Computed values

Task: estimate the DFT-r2SCAN result for a Zn atom (bonded to 3 O and 1 H; to 4 O without the defect; 1.89 Å from the defect) at an O vacancy holding two H (charge 0; as two H on metals; the missing O was bonded to 2 Ga and 2 Zn; nearest metals Ga at 1.8 Å, Zn at 2.1 Å, Ga at 2.7 Å, Zn at 2.7 Å and Zn at 3.6 Å) in amorphous InGaZnO4 with a low mass density of 5.24 g cm⁻³ (remark: such values missed their lab check; a learned potential made the glass; includes a lasting rearrangement of the glass; the sign means little, as η is near 1).
Answer: quadrupole coupling C_Q of ⁶⁷Zn -27.4 MHz and field-gradient asymmetry η 0.99